Calculated properties

We ran r²SCAN on Mg3PtAu2 (space group P4/mmm) and found that its bulk modulus B is 104 GPa.
In the lab, MnAu2 (I4/mmm) shows a saturation moment per atom of 1.16 μB (tetragonal, in a saturating field, field-induced ferromagnetic state, extrapolated to infinite field and 0 K, magnetization). We ran HISS on tetragonal MnAu₂ (space group I4/mmm) and found that its net magnetic moment μ is 1.5 Bohr magnetons per atom.
We ran DFT-LDA on LaMnSiN (space group P4/nmm) (-2.4% uniaxial strain along [001]) and found that its net magnetic moment μ is 0.3 Bohr magnetons per atom.
When trigonal CsInBiH (space group P3m1) is calculated with BLYP, the volume is 38 A^3/atom.
We ran HSE on GaAlB2As4 (space group Ima2) and found that its relative energy E_rel (reference: Amm2 ordering) is 18.48 meV atom⁻¹.
When tetragonal La₂ZrO₂ (space group I4/mmm) is calculated with GGA-PBEsol (remark: without LO-TO splitting), the highest Γ-point phonon frequency is 460 cm⁻¹.
We ran HLE16 on brannerite-type ZnV₂O₆ and found that its reciprocal of the direction-averaged inverse hole effective mass is 1.692 m_e.
We ran HSE on cubic YbPd₂ (space group Fd3̄m) and found that its mean density of states in a window of roughly ±0.2 eV centred on EF is 0.316 states/eV per atom.
We ran RPA@r2SCAN on trigonal BaSrMgH₆ (space group P3m1) and found that its ΔEf is -0.5 eV atom⁻¹.
When LiAgAl2Se4 (space group I-42m) is calculated with GGA-PBEsol, the elastic constant C33 is 67.61 GPa, the elastic constant C44 is 19.45 GPa, the Poisson's ratio (Voigt–Reuss–Hill average) is 0.343, the longitudinal acoustic velocity (polycrystalline average) is 4.143 km/s, the transverse acoustic velocity vT in polycrystalline form is 2.026 km/s and the θD from elastic constants is 237.2 K.
When orthorhombic CoPtO₃ (space group Cmmm) is calculated with TPSS (remark: doubtful: it includes the strain energy of another functional's geometry), the ΔEf is -0.6 eV atom⁻¹.
We ran r2SCAN+rVV10 on orthorhombic Lu₂SeO₅ (space group Aem2) (remark: doubtful: it includes the strain energy of another functional's geometry) and found that its ΔEf is -2.8 eV atom⁻¹.